Calculated properties

ordered Ti$_6$ZnAl$_{0.5}$Ga$_{0.5}$ in Fm$\bar{3}$, #202 by MS-B86bl (remark: doubtful: it includes the strain energy of another functional's geometry) -> ΔE$_{mix}$ vs. Pm$\bar{3}$ Ti$_6$ZnGa and Pm$\bar{3}$ Ti$_6$ZnAl 0.065 meV/atom